Computed values

formula	symmetry	functional	remark	minimum optical phonon frequency ω_min at the Γ point (imaginary modes negative) [1/cm]
Ni₅CuAl₄	P4/mmm	DFT-PBEsol	-	96.68
MgSnSb2O8	C2/m	MACE-MPA-0+D3(BJ) (machine-learned potential)	-	95.45
Na2ZnSiSe4	I-4	PET-OMAD-S+D3(BJ) (machine-learned potential)	doubtful: it relaxed to a cell whose proportions differ from the given one's by over 8%	40.29
C₄H₁₂I₂CuN₂₀	P4nc	rVV10	-	-25.65
K₂UBr₆	Fm3̄m	PET-OMat-S (machine-learned potential)	-	-33.45
Sc6As3Sb2Bi	C2/m	SevenNet-0 (machine-learned potential)	-	28.78
PbZnTe₂	R3m	r2SCAN+D3(BJ)	-	24.54
Tl2BiSbO8	Immm	DFT-PBEsol	-	-32.31
Ti₅CoSi₂	P4̄m2	DFT-PBEsol	-	111.0
BaPdAgGa	R3m	DFT-PBEsol	-	56.34
VPt₃S₃Se₅	P3m1	rVV10	-	21.05
Ti₂N₂Se	P6₃/mmc	DFT-PBEsol	-	84.51